First-principles data

Within DFT-r2SCAN, the (010) facet of orthorhombic ScNbCo2Bi2 intermetallic [Pmn21, no. 31] (outermost layer ScBi, subsurface Co) is found to have a Δz of surface Sc (positive away from the slab center) of -0.15 Å and a Δz of surface Bi (positive away from the slab center) of 0.22 Å.
Within DFT-r2SCAN, a (110)-oriented tetragonal titanium vanadium nitride TiVN2 surface [P4/mmm, no. 123] (outermost layer TiVN2, subsurface TiVN2) is found to have a Δz of surface V (positive away from the slab center) of -0.15 Å, a Δz of surface N (positive away from the slab center) of 0.04 Å and a Δz of surface Ti (positive away from the slab center) of -0.10 Å.
a (10-11)-oriented trigonal strontium chromium molybdenum oxide Sr3Cr2MoO9 surface [P-3m1, no. 164] (outermost layer a half layer of SrO, subsurface CrO2, SrO and MoO2) was studied in r2SCAN+U, where its Δz of surface O (positive away from the slab center) equals 0.67 Å and its Δz of surface Sr (positive away from the slab center) equals -0.04 Å.
Within r2SCAN+rVV10, the (0001) surface of Ag2Bi2Al2S3Cl8 [P-62c] (ending in Cl over Al) is found to have a Δz of surface Cl (positive away from the slab center) of 0.03 Å.